Task: estimate the HSE06 on r2SCAN+rVV10 geometries result for an unsupported 8-cation-layer Hf0.5Zr0.5O2 (011) slab cleaved from the monoclinic P21/c phase (interleaved Hf and Zr planes, both faces modified with 3 NH-for-O replacement(s) each per 38 Å² cell) (remark: not checked against measurements; sensitive to the arrangement of H).
Answer: magnitude of the difference between its faces' vacuum levels 0.03 eV and change in ionisation energy from the bare film (from the bulk band edge, mean of both faces) -0.75 eV

Q: What does PBEsol on r2SCAN+rVV10 geometries give for a slab model of the tetragonal HfO2 (101) surface (P42/nmc, free-standing, 2 cation layers) (indexed with a = 3.6 Å, b = 3.6 Å, c = 5.2 Å, coverage of 4 H2O per 45 Å² on each surface) (remark: not checked against measurements; it may have no barrier to the lower form; sensitive to the arrangement of H; only metastable)?
A: The magnitude of the difference between its faces' vacuum levels is 0.00 eV.

Task: estimate the HSE06 on r2SCAN+rVV10 geometries result for a free-standing (100) film of 6 cation layers cut from antipolar orthorhombic (Pbca) ZrO2 (indexed on a 10.1 × 5.3 × 5.1 Å cell, with 1 HCl taken up on each face per 27 Å² cell) (remark: not checked against measurements; sensitive to the arrangement of H).
Answer: magnitude of the difference between its faces' vacuum levels 0.00 eV and change in ionisation energy from the bare film (from the bulk band edge, mean of both faces) 0.64 eV